First-principles data

| formula | symmetry | system | method | remark | result |
|---|---|---|---|---|---|
| TaFe6Zn | P4/mmm | - | WC | - | electronic DOS in a window of about ±0.2 eV centered on the Fermi energy 0.810 states/eV per atom; spin polarisation in the vicinity of the Fermi level -10.19 %; max. atomic spin moment m_s 2.093 μ_B |
| cubic MgLa3O | Pm-3m | +2% uniaxial deformation along [001] | rSCAN | - | electronic DOS in a window of about ±0.2 eV centered on the Fermi energy 0.738 states/eV per atom |
| tetragonal CoNi2Cu2Al5 | P4mm | - | PBEsol | - | electronic DOS in a window of about ±0.2 eV centered on the Fermi energy 0.340 states/eV per atom; spin polarisation in the vicinity of the Fermi level 3.65 %; max. atomic spin moment m_s 0.455 μ_B |
| Ru4Pd4Ni | I4/mmm | +3% uniaxial strain along [001], other dimensions held | PBEsol | - | electronic DOS in a window of about ±0.2 eV centered on the Fermi energy 1.499 states/eV per atom; total energy per atom referenced to zero strain 14.16 meV per atom; uniaxial stress (+ tensile, − compressive) 10.90 GPa |
| rhombohedral Sr4O3 | R-3m | 4 GPa | PBEsol | - | electronic DOS in a window of about ±0.2 eV centered on the Fermi energy 0.335 states/eV per atom |
| rhombohedral CaSn2Bi2 | R-3m | - | LDA | - | electronic DOS in a window of about ±0.2 eV centered on the Fermi energy 0.091 states/eV per atom |
| W2Ru3Ni | Cm | +1.2% biaxial strain in the (100) plane | HSE06 | - | electronic DOS in a window of about ±0.2 eV centered on the Fermi energy 0.727 states/eV per atom; total energy per atom referenced to zero strain 4.718 meV per atom; mean in-plane stress (negative in compression) 4.732 GPa |
| cubic MnPtNiGa | F-43m | 12 GPa | r²SCAN | - | electronic DOS in a window of about ±0.2 eV centered on the Fermi energy 0.556 states/eV per atom; mean magnitude of the group velocity on the Fermi surface 5.312 10⁵ m/s; spin polarisation in the vicinity of the Fermi level -39.31 %; max. atomic spin moment m_s 3.770 μ_B |
| Zr2S3Se | Fmm2 | - | OFR2 | - | electronic DOS in a window of about ±0.2 eV centered on the Fermi energy 0.432 states/eV per atom |
| orthorhombic V2Cr2Al5 | Immm | (001) biaxial strain, ε = +2% | rVV10 | - | electronic DOS in a window of about ±0.2 eV centered on the Fermi energy 0.850 states/eV per atom; spin polarisation in the vicinity of the Fermi level -2.00 %; max. atomic spin moment m_s 1.409 μ_B; total energy per atom referenced to zero strain 9.628 meV per atom; mean in-plane stress (negative in compression) 5.117 GPa |
| Y2CoFeCSi2 | Cm | - | LDA | - | electronic DOS in a window of about ±0.2 eV centered on the Fermi energy 0.523 states/eV per atom |
| trigonal Cd7Sn2 | P-31m | - | r2SCAN-L | - | electronic DOS in a window of about ±0.2 eV centered on the Fermi energy 0.333 states/eV per atom |
| hexagonal ScAgGa | P-62m | - | r²SCAN | - | electronic DOS in a window of about ±0.2 eV centered on the Fermi energy 0.372 states/eV per atom |
| rhombohedral MnNbO3 | R-3c | ↑↓↑↓ spin stacking of (0001) planes | BEEF-vdW | - | electronic DOS in a window of about ±0.2 eV centered on the Fermi energy 0.671 states/eV per atom; max. atomic spin moment m_s 4.334 μ_B |
| FeIr8 | I4/mmm | +3% biaxial strain in the (001) plane | r2SCAN+rVV10 | doubtful: the average over energy may be far from the value at the Fermi level itself, and can even change the other way | electronic DOS in a window of about ±0.2 eV centered on the Fermi energy 0.921 states/eV per atom |
| Nb6GaCo | Pm-3 | - | r²SCAN | - | electronic DOS in a window of about ±0.2 eV centered on the Fermi energy 0.934 states/eV per atom; spin polarisation in the vicinity of the Fermi level 32.12 %; max. atomic spin moment m_s 1.385 μ_B |